Crystal, Method, Hole density-of-states effective mass (HSE06) [m_e], HSE06 electron DOS mass [m_e]
PbFCl-type zirconium oxide sulfide, "HSE06 with spin-orbit coupling where it matters, at 300 K", 0.61, 0.43